Formula  Space group  System  Functional  Remark  Result
GaAlSSe2  Cc, #9  neutral Al vacancy, 30 atoms per supercell  MS1  -  calculated gap between filled and empty levels 0.570 eV
wurtzite-stannite Ag2HgSnS4  -  Se incorporated on the S sublattice (site 2 of 3), substitution level 1/16  DFT-LDA  -  calculated gap between filled and empty levels 0.118 eV
zinc sulfide (ZnS)  P3m1, #156  Ir incorporated on the Zn sublattice (site 1 of 8), 12.5% Ir substitution  DFT (PBEsol)  -  calculated gap between filled and empty levels 0.000 eV
ordered In0.75Al0.25As  I-42m, #121  -  N12  -  calculated gap between filled and empty levels 0.122 eV
Ga6AlP3As4  Cm, #8  Cd incorporated on the Ga sublattice (site 3 of 6), substitution level 1/18  hybrid DFT (HSE06)  -  calculated gap between filled and empty levels 0.000 eV
In2GaN3  R3, #146  neutral Ga vacancy (site 1 of 2), 24 atoms per supercell  DFT (PBEsol)  -  calculated gap between filled and empty levels 0.030 eV
ordered PbS0.5Te0.5  R-3m, #166  neutral antisite Pb on the Te sublattice, 32 atoms per supercell  hybrid DFT (HSE06)  doubtful: the moment doesn't fit the electron count, so bands are partly filled on this k-mesh  calculated gap between filled and empty levels 0.000 eV; net spin moment of the cell 1.557 μB; largest spin moment on one atom 0.384 μB
LiSbS  P21/m, #11  -  DFT (r2SCAN)  -  calculated gap between filled and empty levels 0.000 eV
Sr9Sn3O2  P-3m1, #164  -  vdW-DF2  -  calculated gap between filled and empty levels 0.000 eV
YbMnSb2  P4/nmm, #129  Cd incorporated on the Sb sublattice (8-fold site), substitution level 1/16  hybrid DFT (HSE06)  4f levels left out  calculated gap between filled and empty levels 0.000 eV
Ge6SSe4Te  P3m1, #156  neutral antisite Se on the Ge sublattice (site 6 of 6), 48 atoms per supercell  hybrid DFT (HSE06)  -  calculated gap between filled and empty levels 0.133 eV; net spin moment of the cell 2 μB; largest spin moment on one atom 0.918 μB
AgTaCl6  R-3, #148  neutral Cl interstitial, 32 atoms per supercell  revM06  -  calculated gap between filled and empty levels 2.249 eV; net spin moment of the cell 1 μB; largest spin moment on one atom 0.215 μB
In6AsSb5  P1, #1  -  BEEF-vdW  -  calculated gap between filled and empty levels 0.000 eV
beta-lead dioxide  -  Sr incorporated on the Pb sublattice, substitution level 1/8  hybrid DFT (HSE06)  -  calculated gap between filled and empty levels 0.000 eV; net spin moment of the cell 2 μB; largest spin moment on one atom 0.479 μB
KCu2BiCl6  P-1, #2  neutral Cu vacancy, 30 atoms per supercell  DSH  -  calculated gap between filled and empty levels 4.114 eV; net spin moment of the cell 1 μB; largest spin moment on one atom 0.902 μB
HgGa2S2Se2  C2, #5  As incorporated on the Se sublattice, 10% As substitution  DFT-LDA  -  calculated gap between filled and empty levels 0.254 eV
Rb2NiBr4Cl2  I4/mmm, #139  Co incorporated on the Ni sublattice, substitution level 1/4  DFT (r2SCAN)  -  calculated gap between filled and empty levels 0.045 eV
MgTaRuIr  F-43m, #216  -  MS-B86bl  -  calculated gap between filled and empty levels 0.000 eV
1T-platinum disulfide  -  Bi incorporated on the S sublattice, substitution level 1/18  r2SCAN+D3(BJ)-ATM  -  calculated gap between filled and empty levels 0.000 eV
B5N2P2As  I-4m2, #119  Se incorporated on the P sublattice, 25% Se substitution  AM05  -  calculated gap between filled and empty levels 0.000 eV
Zn2CdTe3  Cmc21, #36  neutral H interstitial defect, 36 atoms per supercell  DD-RSH-CAM  -  calculated gap between filled and empty levels 1.002 eV; net spin moment of the cell 1 μB; largest spin moment on one atom 0.318 μB
antiperovskite Ti3InN  -  P incorporated on the N sublattice, substitution level 1/8  N12  -  calculated gap between filled and empty levels 0.000 eV
LiCa4B3N6  Im-3m  neutral H interstitial, 28-atom cell  DSH  -  calculated gap between filled and empty levels 1.716 eV; net spin moment of the cell 1 μB; largest spin moment on one atom 0.150 μB
ordered Ba0.5Sr0.5MgBi2  I4mm, #107  Pb incorporated on the Bi sublattice (site 2 of 3), substitution level 1/20  HISS  -  calculated gap between filled and empty levels 0.000 eV